Simulation summary

magnesium-doped GaN with a dopant concentration of 10^15.2 cm⁻³, annealed at 850 °C after growth at 950 °C, an anion share of 1 and a hydrogen partial pressure of 10^0 bar
functional: HSE (33% exact exchange)
remark: hydrogen from H2 or its compound with the anion, whichever gives it the lower chemical potential
acceptor level: 0.461 eV